Calculated properties

Calculations on orthorhombic Ir2In2B (space group Immm) (at p = 3 GPa) with LDA yield a calculated E_g of 0.0 eV.

With HSE06, we obtain for Sc3CoAu2 (space group P4/mmm) a calculated E_g of 0.0 eV.